Simulation summary

[r²SCAN+rVV10 with HSE06 band edges] SnS2/CdPSe3 bilayer (remark: this method failed a lab check: barrier for holes): valence-band edge of CdPSe3 above that of SnS2 = 1.140 eV
[HSE06+SOC] GaP0.375As0.625–Ga0.3125Al0.6875As heterointerface, (110) orientation, at the in-plane lattice constant of GaAs: conduction-band edge of Ga0.3125Al0.6875As above that of GaP0.375As0.625 = 0.132 eV, valence-band edge of GaP0.375As0.625 above that of Ga0.3125Al0.6875As = 0.270 eV, computed energy gap of GaP0.375As0.625 = 1.548 eV, computed energy gap of Ga0.3125Al0.6875As = 1.950 eV
[r²SCAN+rVV10] Na (110) deposited on Sr-terminated SrSnO3 (010): interfacial separation = 2.69 Å
[r²SCAN] ZrO2 with an AlPt metal gate (remark: a learned potential made the glass): vacuum work function of the separated metal slab = 4.379 eV, unrelaxed work of separation = 2.143 J/m2
[r²SCAN+rVV10] WTe2 (001) on a Cr (111) substrate: interface separation energy = 1.46 J/m2, minimum interfacial distance = 2.63 Å, work function of WTe2 minus that of Cr = 0.95 eV
[r²SCAN+rVV10] Ta (100) on a NiSi3P4 (100) substrate (remark: this method failed a lab check: work of separation): interface separation energy = 4.22 J/m2
[r²SCAN with HSE06 band edges] film of Pt2Ga3 on AlSb (001) (remark: this method failed its lab check): Schottky barrier to the conduction band = 1.02 eV, Schottky barrier to the valence band = 0.55 eV
[r²SCAN+rVV10 with HSE06 band edges] film of HfIr3 (100) on In4Se3 (100) (remark: this method failed a lab check: a barrier's change between two metals on one substrate): Schottky barrier to the conduction band = 0.08 eV, Schottky barrier to the valence band = 0.54 eV
[r²SCAN+rVV10] Ag3PO4 (100) on a Ca4Al6O13 (100) substrate: interface separation energy = 1.37 J/m2, minimum interfacial distance = 1.79 Å, interfacial dipole shift = 1.50 eV
[r²SCAN+rVV10] Pm-3m ScPd3(100) on R-3m NaTmS2(10-14) (remark: this method failed a lab check: work of separation): interface separation energy = 1.50 J/m2
[r²SCAN+rVV10] trigonal La2O3 (01-11) on a K3OI (100) substrate: interface separation energy = 0.85 J/m2, minimum interfacial distance = 2.37 Å, interfacial dipole shift = 1.94 eV
[r²SCAN+rVV10] bilayer Sb2Te3 (remark: this method failed a lab check: work of separation): separation work = 0.323 J/m2